{"formula": "TaHfSe4", "sg": "P2/m", "xc": "rev-vdW-DF2", "mean atomic volume [Å³/atom]": 23.1}
{"formula": "Ti2CdPb", "sg": "I4/mmm", "xc": "PBE", "DOS within ~0.4 eV of EF [states/eV per atom]": 0.928, "relative energy vs. Pmmm ordering [meV per atom]": -13.98}
{"formula": "HfZr2NbO8", "sg": "Pmm2", "case": "+1.5% uniaxial strain along [100]", "xc": "PBE", "mean atomic volume [Å³/atom]": 11.3}
{"formula": "ZnTiO3", "sg": "Pm-3m", "case": "at 8 GPa", "xc": "rigid-ion Morse (force field)", "mean atomic volume [Å³/atom]": 10.7}
{"formula": "Pb3GeS4", "sg": "P4/mmm", "xc": "SevenNet-0 (machine-learned potential)", "mean atomic volume [Å³/atom]": 25.7}
{"formula": "VSbO5", "sg": "Amm2", "case": "+6.75% shear strain between [001] and [010]", "xc": "GW (G0W0@PBE)", "calculated lowest direct band-gap energy E_dir [eV]": 2.692}
{"formula": "SiH", "sg": "P-3m1", "xc": "LDA", "remark": "without LO-TO splitting", "highest phonon wavenumber at q = 0 (without LO–TO splitting) [cm-1]": 2117}
{"formula": "ScGeSbTe4", "sg": "I-4m2", "xc": "PET-OMAD-S (machine-learned potential)", "mean atomic volume [Å³/atom]": 29.4}